SevenNet-0 (machine-learned potential) run on O6 Pb1 Sn1 Zr2 in R3m, rhombohedral finished: bulk modulus = 102 GPa
GGA-PBEsol run on Al2 La3 O9 Ru1 in P4/mmm, tetragonal (remark: doubtful: it includes the strain energy of another functional's geometry) finished: formation energy = -2.98 eV per atom
LDA run on Ag1 Au1 Cl2 O8 in R3m, rhombohedral, on the lattice of AuAgO8Br2 finished: calculated bandgap energy = 1.15 eV
WC run on IrAl2 in Fm-3m finished: minimum optical phonon frequency ω_min at the Γ point (imaginary modes negative) = 245.2 cm⁻¹